First-principles data

- HgZnSSe [P2221], (110) surface, 12.2 Å film: HLE17 IP 7.1 eV
- Zr2TiO6 (101) [P4_2/mnm], slab thickness = 8.5 Å: OFR2 IP 7.5 eV
- LaSbO4 (001) [C2/c], slab thickness = 10.2 Å: DFT-r2SCAN IP 5.9 eV
- VCl3 [C2/m], 2D slab, 2-layer: HSE06+D3(BJ) IP 7.8 eV
- Cd2HgZn2Se5 (11-20) [R3m], slab thickness = 8.3 Å: DFT-PBEsol IP 5.6 eV
- Sc2CrH6 [Fm-3m], (111) surface, 7.5 Å film: DFT-PBEsol IP 3.1 eV
- Ca2LaSbO6 (001) [P2_1/c], slab thickness = 16.5 Å: r2SCAN+D4 (remark: doubtful: the cells may differ in a second way, such as a distortion that only some of them made, so their differences needn't come from the stated change) IP 4.6 eV
- Ge2STe [Pmc2_1], 2D slab, 2-layer: HISS (remark: doubtful) IP 4.6 eV
- LiBaP (11-20) [P6_3/mmc], slab thickness = 4.5 Å: DFT-r2SCAN IP 1.9 eV
- Ba5SnS6 (010) [C2/m], slab thickness = 13.3 Å: DFT-r2SCAN IP 3.1 eV
- Li4ZnN2 (11-20) [R-3m], slab thickness = 7.2 Å: HSEsol IP 4.4 eV
- CuInSTe [Cc], (010) surface, 8.2 Å film: DFT-PBEsol IP 5.0 eV
- NaBeP (100) [P4/nmm], slab thickness = 11.2 Å: N12-SX IP 3.8 eV
- Pt2SSe2Te [P21], sheet, 1 layer: DFT-HSE06 (remark: doubtful) IP 6.2 eV
- PtGeTe (010) [Pca2_1], slab thickness = 12.6 Å: DFT-HSE06 IP 5.2 eV
- CdZnO2 (100) [Pna2_1], slab thickness = 14.7 Å: HISS IP 6.8 eV
- InSe2, neutral selenium vacancy defect (next to 3 In) in a sheet, 24-atom simulation cell: MS0 (remark: doubtful) IP 6.1 eV
- TiSnPtS6 [R3], 2D slab, 3-layer: HSEsol (remark: doubtful: the cells may differ in a second way, such as a distortion that only some of them made, so their differences needn't come from the stated change) IP 7.0 eV
- Pt4S3Se5, 2D slab: DFT-r2SCAN (remark: doubtful) IP 5.9 eV
- BaAlSnH, film with its surfaces parallel to the (11-20) planes, thickness: approx. 11 Å, indexing: ordered cell, substitution: F for outermost H: DFT-HSE06 IP 4.1 eV
- In2SeS [Pmn2_1], 2D slab, 3-layer: rVV10 IP 5.8 eV
- Cs2ZrCl6 [Fm-3m], (111) surface, 12.0 Å film: DFT-HSE06 IP 7.8 eV
- Ga2NAs (11-20) [R3m], slab thickness = 5.4 Å: DFT-r2SCAN IP 5.1 eV
- LaZrSbO6 (11-20) [P312], slab thickness = 10.8 Å: DFT-r2SCAN IP 7.0 eV
- SrGeF6 (110) [Fm-3m], slab thickness = 11.9 Å: DFT-r2SCAN IP 8.5 eV
- CdSbO2Cl (110) [P2_1/m], slab thickness = 6.6 Å: DFT (LDA) IP 6.7 eV
- FrKCl2 (11-20) [R-3m], slab thickness = 7.0 Å: DFT-r2SCAN IP 5.6 eV
- NaScGe2O6 pyroxene (001), slab thickness = 5.3 Å: DFT (LDA) IP 6.2 eV
- BiSb3SeTe5 [Cm], sheet, 1 layer: DFT (LDA) (remark: doubtful) IP 5.1 eV
- Tl4InI5, film with its surfaces parallel to the (010) planes, around 10 angstroms thick, outermost indium swapped out for gold: N12 IP 4.8 eV
- UCrO4 (001) [P2_1/c], slab thickness = 10.7 Å: PBEsol+SOC IP 3.5 eV
- PbS (010) [P2_1/m], slab thickness = 6.0 Å: DFT-r2SCAN IP 5.5 eV; vs measured: PbS (Fm-3m): ionisation energy = 5 eV (photoemission threshold)